Simulation summary

Formula & Symmetry & System & Functional & Result \\
\hline
α-arsenic(III) selenide & - & $\mathrm{Si_{Se}}$ center, on the 4e site with 2 As neighbours at a mean 2.43 Å & DD-RSH-CAM & distance from the Si atom to its nearest neighbour, Se (charge +2) 2.26 Å; displacement of the Si atom from the lattice site (charge +2) 1.71 Å; distance from the Si atom to its nearest neighbour, As (charge 0) 2.39 Å; displacement of the Si atom from the lattice site (charge 0) 0.73 Å; distance from the Si atom to its nearest neighbour, Se (charge -1) 2.39 Å; displacement of the Si atom from the lattice site (charge -1) 0.21 Å \\
zinc monoselenide & - & $\mathrm{Si_{Se}}$ center & DD-RSH-CAM & distance from the Si atom to its nearest neighbour, Se (charge +4) 2.41 Å; displacement of the Si atom from the lattice site (charge +4) 2.10 Å; distance from the Si atom to its nearest neighbour, Se (charge +3) 2.35 Å; displacement of the Si atom from the lattice site (charge +3) 1.69 Å; distance from the Si atom to its nearest neighbour, Se (charge +2) 2.38 Å; displacement of the Si atom from the lattice site (charge +2) 1.18 Å \\
cristobalite-like germanium(IV) selenide & I$\bar{4}$2d & $\mathrm{Si_{Se}}$ center & DD-RSH-CAM & distance from the Si atom to its nearest neighbour, Se (charge +2) 2.45 Å; displacement of the Si atom from the lattice site (charge +2) 2.09 Å; distance from the Si atom to its nearest neighbour, Ge (charge 0) 2.47 Å; displacement of the Si atom from the lattice site (charge 0) 0.81 Å; distance from the Si atom to its nearest neighbour, Se (charge -2) 2.37 Å; displacement of the Si atom from the lattice site (charge -2) 0.32 Å \\
alpha-germanium(II) selenide & Pnma & $\mathrm{Si_{Ge}}$ center & hybrid DFT (HSE06) & distance from the Si atom to its nearest neighbour, Se (charge 0) 2.42 Å; displacement of the Si atom from the lattice site (charge 0) 0.08 Å \\
orthorhombic Sb2Se3 & Pnma & Si on Sb's site, on the 4c site with 5 Se neighbours at a mean 2.84 Å & DD-RSH-CAM & distance from the Si atom to its nearest neighbour, Se (charge +1) 2.25 Å; displacement of the Si atom from the lattice site (charge +1) 1.01 Å; distance from the Si atom to its nearest neighbour, Se (charge -1) 2.41 Å; displacement of the Si atom from the lattice site (charge -1) 0.10 Å \\